Computed values

formula  symmetry  method  remark  result
Cd5(BO3)3Cl  Cm  r2SCAN  -  elastic constant C44 22.7 GPa; elastic constant C55 31.2 GPa; elastic constant C66 42.1 GPa; elastic constant C15 15.5 GPa; elastic constant C25 8.9 GPa; elastic constant C35 5.8 GPa
ZrCuGa  P63/mmc  r2SCAN  has imaginary modes  largest imaginary phonon frequency -124 1/cm; phonon cut-off frequency ν_max 270 1/cm